Calculated properties

1. VMnC₂ (112̄0) surface [P6̄m2], 8.0 Å slab: DFT (PBEsol) (remark: doubtful) density of electronic states g(E) within roughly 0.2 eV on either side of the Fermi level 0.609 states/eV per atom
2. Hf₂MgO₅ (001) surface [Cmcm], 10.4 Å slab: DFT-LDA (remark: doubtful: it includes the strain energy of another functional's geometry) surface energy per unit area 2.1 J/m^2
3. platinum ditelluride [P3̄m1], neutral Te vacancy, 27 atoms per supercell: PBE+D3(BJ) average outward displacement of the defect's nearest neighbors 0.108 Å, largest displacement magnitude among host-lattice atoms 0.227 Å
4. TlAgTiMg (110) surface [F4̄3m], 9.6 Å slab: DFT (PBE) average distance from each atom to its closest neighbor 2.848 Å, height difference between the highest and lowest nuclei in the film 8.220 Å, minimum nearest-neighbour distance 2.788 Å
5. FeNi₃ (100) surface [I4/mmm], 7.1 Å slab: DFT (PBE) density of electronic states g(E) within roughly 0.2 eV on either side of the Fermi level 1.178 states/eV per atom, DOS spin polarization near E_F -66.37 %, max. atomic spin moment m_s 3.024 Bohr magnetons
6. NiAl3 [C2/m], (010) surface, 8.3 Å film: DFT (PBEsol) electron work function 4.3 eV
7. Sr5Si2Se [P4/mmm], neutral Se-on-Si antisite, 32-atom cell: DFT (PBEsol) density of electronic states g(E) within roughly 0.4 eV on either side of the Fermi level 0.541 states/eV per atom
8. zinc-blende indium phosphide (110) surface, 10.4 Å slab: WC (remark: doubtful: it includes the strain energy of another functional's geometry) surface energy per unit area 0.7 J/m^2 [experiment: surface energy = 0.86 J/m² (single crystal, (110) face, indentation bend fracture)]
9. ordered In₀.₆Ga₀.₄As [Imm2]: PET-OMAD-S+D3(BJ) (machine-learned potential) volume per atom 25 A^3/atom
10. titanium [Fm3̄m]: r2SCAN meta-GGA density of electronic states g(E) within roughly 0.2 eV on either side of the Fermi level 1.560 states/eV per atom, avg. Fermi velocity v_F 3.495 10⁵ m/s
11. Co₆TiSi₃Ge₃ [P3m1]: DFT (PBE) enthalpy of formation -0.3 eV atom⁻¹
12. AlBN₂ (112̄0) surface [P3m1], 7.1 Å slab: HSE06 hybrid DFT calculated smallest valence-to-conduction band gap at the same k-point 3.623 eV
13. TeSeO₆ [C2]: HSE06@PBE calculated energy band gap 3.6 eV
14. WMoZr₂O₁₀ [Cm], N incorporated on the O sublattice (site 7 of 8), x_N = 10%: DFT (PBE) M_tot per cell 1 Bohr magnetons, max. atomic spin moment m_s 0.675 Bohr magnetons
15. W3S5Se, neutral S vacancy (site 5 of 5) in a sheet, 27-atom cell, from the pure elements: PET-OMat-S+D3(BJ) (machine-learned potential) formation energy 3.5 eV
16. ordered Sn₀.₅Ge₀.₅ (0001) surface [R3̄m], H-capped slab of thickness 21.2 Å: DFT (PBEsol) E_surf with the bulk solid and H₂ molecules as reference states 0.427 J/m^2